First-principles data

| formula | system | theory | ground-state QTAIM charge of O [e] |
|---|---|---|---|
| hydroxylated monoclinic HfO2(-111) slab carrying 2.3 terminal OH groups, 2.3 bridging OH groups and 2.3 H2O molecules per square nanometer of surface | surface O atom (bonded to 3 Hf, and to O of the adsorbate; 1.7 Å below the adsorbate-free surface's top heavy atom) beside adsorbed atomic O, coverage = 0.76/nm2 | r2SCAN on r2SCAN+rVV10 geometries | -0.79 |